reactant adduct in the vapor-phase ligand-exchange step Al(CH<sub>3</sub>)<sub>2</sub>Cl + Al(C<sub>2</sub>H<sub>5</sub>)<sub>3</sub> → Al(C<sub>2</sub>H<sub>5</sub>)(CH<sub>3</sub>)Cl + Al(C<sub>2</sub>H<sub>5</sub>)<sub>2</sub>(CH<sub>3</sub>), 2S+1 = 1
functional: ωB97X-D3(BJ)
Al-C distance (shorter bond that the reaction breaks): 1.95 Å
Al-C Mayer bond order (shorter bond that the reaction breaks): 1.16
Al-C distance (longer bond that the reaction breaks): 2.14 Å
Al-C Mayer bond order (longer bond that the reaction breaks): 0.57
bond distance d_Al–C of the shorter bond created by the reaction: 2.13 Å
aluminum–carbon Mayer bond order for the shorter bond formed during the reaction: 0.55

reactant adduct in the vapor-phase ligand-exchange step Ga(CH<sub>3</sub>)<sub>3</sub> + AlI<sub>3</sub> → Ga(CH<sub>3</sub>)<sub>2</sub>I + Al(CH<sub>3</sub>)I<sub>2</sub>, 2S+1 = 1
functional: ωB97X-D3(BJ)
distance between the Al and C atoms that become bonded in the reaction: 2.25 Å
Mayer bond order of the Al–C bond formed in the reaction: 0.54

gaseous AlMe2(NH2)⁻, doublet, anion of: amidodimethylaluminium
functional: ωB97X-D3(BJ)
remark: more diffuse functions might bind the anion more; the ion is at best metastable
center-to-ligand Al-C separation: 1.999 Å
d(Al–N): 1.848 Å
∠C–Al–C: 115 °
C-Al-N bond angle: 111 °

transition state of the gas-phase ligand exchange MoH2Cp2 + AlH3 → MoH3Cp + AlH2Cp, singlet pathway, elementary step 1 of 2
functional: ωB97X-D3(BJ)
distance between the Al and C atoms that become bonded in the reaction: 2.21 Å
Mayer bond order of the Al–C bond formed in the reaction: 0.50

the transition state of the gas-phase ligand exchange Ru(C2H5)Cp(CO)2 + AlH3 → RuHCp(CO)2 + AlH2(C2H5), singlet path
functional: ωB97X-D3(BJ)
r_Al–C (forming bond): 2.09 Å
Mayer bond order (MBO) of the Al–C bond being formed: 0.74

gaseous AlMe2(OEt), name: ethoxodimethylaluminium
functional: ωB97X-D3(BJ)
center-to-ligand Al-C separation: 1.944 Å
d(Al–O): 1.703 Å
∠C–Al–C: 124 °
smallest C–Al–O valence angle: 117 °
θ<sub>max</sub>(C–Al–O): 119 °

gaseous AlMe2(OAc)⁻, doublet, anion of: (acetato)dimethylaluminium
functional: ωB97X-D3(BJ)
remark: the ion is at best metastable
center-to-ligand Al-C separation: 1.992 Å
center-to-ligand Al-O separation: 1.821 Å
∠C–Al–C: 111 °
smallest C–Al–O valence angle: 116 °
θ<sub>max</sub>(C–Al–O): 117 °
∠O–Al–O: 76 °

gaseous AlMe3, name: trimethylaluminium (TMA)
functional: ωB97X-D3(BJ)
center-to-ligand Al-C separation: 1.955 Å
smallest angle subtended at aluminum by two bonded carbon atoms: 118 °
maximum bond angle θ(C-Al-C): 122 °